DFT results

Formula; Case; Theory; Remark; Energy relative to F on the surface [eV]
subsurface interstitial F under the Al-terminated γ-TiAl(110) surface; indices of the four-atom cell, the most weakly bound atom of an adsorbed layer of 10.2 F atoms/nm² (7 per cell), with the others left on the surface, most stable site 2.15 to 5 Å deep; RPBE on rescaled rev-vdW-DF2 geometries; the same calculation in rev-vdW-DF2 missed its lab check on pure metals; 2.71